Calculations on a Ru atom occupying a Hf lattice site in baddeleyite-type HfO₂ (charge 0, spin 1, about C1 symmetry, nucleus: O with 1 Ru at 1.98 Å and 2 Hf at 2.12 to 2.17 Å, 1.98 Å from the atom with the most spin) with DFT-HSE06 yield a ¹⁷O principal hyperfine coupling constant (smallest in magnitude) of 2.84 MHz, an intermediate-magnitude principal value of the ¹⁷O hyperfine tensor of 7.49 MHz, a ¹⁷O A-tensor eigenvalue of largest magnitude of -18.4 MHz and a core spin-polarisation contribution to A_iso(¹⁷O) of 5.94 MHz.